Simulation summary

amorphous InGaZnO4 with a low mass density of 4.75 g cm⁻³, In atom (with a share of the trapped electrons; neighbours O at 2.14, 2.20 and 2.38 Å; nearest metal Zn at 2.75 Å; 3.74 Å from the defect) at an O vacancy holding one H (charge -1; as H on metal; the missing O was bonded to 2 In and 1 Ga; nearest metals Ga at 1.7 Å, In at 1.9 Å, Ga at 3.3 Å, Zn at 3.6 Å and In at 3.7 Å) by HSE06 ΔSCF on r2SCAN geometries (remark: not checked against measurements; a learned potential made the glass; it may ionize in a larger cell; metals trap two of the electrons, and in HSE06 such forms are almost never as stable as charge +1; without the cell's charged background, about 0.2 eV higher per unit of positive charge) => core-level In 3d binding-energy shift (relative to its element's mean in the defect-free film) -1.42 eV